{"formula": "BaNiRhP2", "sg": "I-4m2", "xc": "hybrid DFT (HSE06)", "density of states within about 0.2 eV of the Fermi level [states/eV per atom]": 0.551}
{"formula": "orthorhombic NiSnIn", "sg": "Imma, No. 74", "xc": "SevenNet-0 (machine-learned potential)", "volume [Å³/atom]": 20.4}